Simulation summary

| Crystal | Symmetry | Case | Method | Result |
|---|---|---|---|---|
| MgRuPdIn | F-43m | -0.8% biaxial strain in the (111) plane | optB88-vdW | density of states within about 0.2 eV of the Fermi level 0.452 states/eV per atom; mean Fermi velocity 5.206 10⁵ m/s; energy relative to the unstrained cell 1.653 meV/atom; mean in-plane stress, positive in tension -2.100 GPa |
| cubic VCu<sub>3</sub> | Fm-3m, no. 225 | - | rSCAN | density of states within about 0.2 eV of the Fermi level 0.529 states/eV per atom; mean Fermi velocity 2.937 10⁵ m/s |
| Ru2C | Pnnm | on the lattice of Co2C | AM05 | density of states within about 0.2 eV of the Fermi level 0.811 states/eV per atom |
| hexagonal ZnSe | P6<sub>3</sub>/mmc, no. 194 | - | GGA-PBEsol | density of states within about 0.2 eV of the Fermi level 0.164 states/eV per atom; mean Fermi velocity 3.534 10⁵ m/s; energy relative to the zinc blende structure 272.2 meV/atom |
| Co2Si | P-62m | - | r²SCAN | density of states within about 0.2 eV of the Fermi level 0.224 states/eV per atom; spin polarisation near the Fermi level -0.32 %; largest spin moment on one atom 1.405 μB |
| trigonal CeIrCoO<sub>6</sub> | P312, no. 149 | - | LDA | density of states within about 0.2 eV of the Fermi level 0.876 states/eV per atom; spin polarisation near the Fermi level -55.10 %; largest spin moment on one atom 0.692 μB |
| SrCdO2 | P4/mmm | on the lattice of SrCuO2 | SCAN | density of states within about 0.2 eV of the Fermi level 0.145 states/eV per atom |
| orthorhombic NbAuLi | Cmme, no. 67 | - | r²SCAN | density of states within about 0.2 eV of the Fermi level 0.440 states/eV per atom |
| cubic NbRu<sub>2</sub> | Fd-3m, no. 227 | - | HSE | density of states within about 0.2 eV of the Fermi level 1.000 states/eV per atom; shear modulus (Hill average) 105.4 GPa; Young's modulus (Hill average) 282.3 GPa; elastic constant C11 401.7 GPa; elastic constant C12 236.2 GPa; elastic constant C44 124.0 GPa |
| B1 ZrC | - | +1% axial strain in the [111] direction | rev-vdW-DF2 | density of states within about 0.2 eV of the Fermi level 0.151 states/eV per atom; mean Fermi velocity 5.473 10⁵ m/s; energy relative to the unstrained cell 1.557 meV/atom; uniaxial stress, positive in tension 3.853 GPa |
| rhombohedral LuScSe<sub>2</sub> | R-3m, no. 166 | - | GGA-PBEsol | density of states within about 0.2 eV of the Fermi level 0.546 states/eV per atom; mean Fermi velocity 6.308 10⁵ m/s; shear modulus (Hill average) 38.44 GPa; Young's modulus (Hill average) 101.1 GPa; elastic constant C11 142.9 GPa; elastic constant C12 50.75 GPa |
| tetragonal SrCuSi<sub>3</sub> | I4mm, no. 107 | - | rSCAN | density of states within about 0.2 eV of the Fermi level 0.184 states/eV per atom |
| rhombohedral BaNi<sub>3</sub> | R-3m, no. 166 | +1% axial strain in the [0001] direction | HSE | density of states within about 0.2 eV of the Fermi level 0.560 states/eV per atom; mean Fermi velocity 4.619 10⁵ m/s; energy relative to the unstrained cell 0.679 meV/atom; uniaxial stress, positive in tension 1.218 GPa |
| orthorhombic W<sub>2</sub>AuPd<sub>3</sub> | Pmm2, no. 25 | +2.4% axial strain in the [001] direction | HSE03 | density of states within about 0.2 eV of the Fermi level 0.441 states/eV per atom; energy relative to the unstrained cell 7.844 meV/atom; uniaxial stress, positive in tension 6.638 GPa |
| WTiSi | Pmmn | on the lattice of WMoSi | SCAN | density of states within about 0.2 eV of the Fermi level 0.498 states/eV per atom |
| rhombohedral SrGaB<sub>2</sub>O<sub>6</sub> | R-3, no. 148 | (0001)-plane biaxial strain: -0.5% | r2SCAN+D4 | density of states within about 0.2 eV of the Fermi level 0.699 states/eV per atom; energy relative to the unstrained cell 0.335 meV/atom; mean in-plane stress, positive in tension -1.010 GPa |
| monoclinic RhCuTe<sub>4</sub> | P2/m, no. 10 | +1.6% axial strain in the [100] direction | PBEsol+SOC | density of states within about 0.2 eV of the Fermi level 0.397 states/eV per atom |
| tetragonal MnIr<sub>2</sub>Ga | P4/mmm, no. 123 | - | r2SCAN+rVV10 | density of states within about 0.2 eV of the Fermi level 0.487 states/eV per atom; spin polarisation near the Fermi level 82.07 %; largest spin moment on one atom 3.713 μB |
| Au3B2 | R-3c | on the lattice of Pt3B2 | r²SCAN | density of states within about 0.2 eV of the Fermi level 0.322 states/eV per atom |
| LiTiZnGa | Pmmm | - | HSEsol | density of states within about 0.2 eV of the Fermi level 0.334 states/eV per atom; mean Fermi velocity 5.857 10⁵ m/s |
| cubic ScAgCuZn | F-43m, no. 216 | - | HSE | density of states within about 0.2 eV of the Fermi level 0.504 states/eV per atom; mean Fermi velocity 6.267 10⁵ m/s; shear modulus (Hill average) 23.71 GPa; Young's modulus (Hill average) 65.51 GPa; elastic constant C11 108.6 GPa; elastic constant C12 84.27 GPa |
| Cs2WOCl5 | I4mm | - | HSEsol | density of states within about 0.2 eV of the Fermi level 0.426 states/eV per atom |
| tetragonal WRu<sub>3</sub>Si<sub>2</sub> | P4/mmm, no. 123 | - | HSE | density of states within about 0.2 eV of the Fermi level 0.250 states/eV per atom |
| cubic Cu<sub>2</sub>Sb | Fm-3m, no. 225 | in the Rh<sub>2</sub>Sb lattice | AM05 | density of states within about 0.2 eV of the Fermi level 0.364 states/eV per atom; mean Fermi velocity 9.267 10⁵ m/s |